First-principles data

crystal	space group	system	functional	remark	result
NiSn₃	P6₃/m	(0001)-oriented surface, 7.9-Å-thick slab	r2SCAN meta-GGA	-	surface energy 0.56 J/m²
AlAu	P-6m2	tin substitutional on aluminum (Sn(Al)), 1 of 12 replaced	r²SCAN+SOC	doubtful	substitution energy 0.97 eV
Nb₂Pd₅Ru	Pbam	neutral ruthenium on the niobium site (Ru(Nb)), 32-site supercell	r2SCAN meta-GGA	-	mean outward shift of the defect site's first shell of neighbours -0.001 Å; largest shift of a host atom 0.067 Å
Nb2PtPd9	P4/mmm	Au substituting for Pd (site 3 of 4), 1 in 18	HSE06 hybrid DFT	doubtful: it includes the strain energy of another functional's geometry	substitution energy 1.00 eV
CaY4Pt5	-	(101) film, about 10 Å thick ({510} on the underlying cubic axes), with Ni for the outermost Pt	r2SCAN meta-GGA	-	work function 3.57 eV
Pt₄S₃Se₅	Pm	sheet, 1 layer thick	rVV10	-	calculated band gap 1.27 eV
NSnY₂	R-3m	(11-20)-oriented surface, 5.2-Å-thick slab	r2SCAN meta-GGA	-	surface energy 1.30 J/m²
TiTaCu	P4/nmm	(100) surface, 6.4 Å film	HSE06 hybrid DFT	doubtful: it includes the strain energy of another functional's geometry	surface energy 2.32 J/m²
NSSc₂	P6₃/mmc	-	r2SCAN meta-GGA	-	lattice constant a 3.361 Å; lattice constant c 11.73 Å
As₃GaIn₂	Cmc2₁	(100)-oriented surface, 8.2-Å-thick slab	HSE06 hybrid DFT	-	calculated band gap 1.78 eV
MoN₆TaW₄	P-6m2	-	HSE06 hybrid DFT	-	density of states within about 0.4 eV of the Fermi level 0.398 states/eV per atom
Lu₂O₇Si₂	P2₁/c	(010)-oriented surface, 10.6-Å-thick slab	DFT (PBEsol)	-	ionization potential 6.76 eV